We ran r2SCAN meta-GGA on K$_2$PbPdF$_6$ (space group Fm$\bar{3}$m, cubic) and found that its density is 4.54 g/cm³, its energy above competing phases is 100 meV/atom and its cohesive energy is 3.73 eV/atom.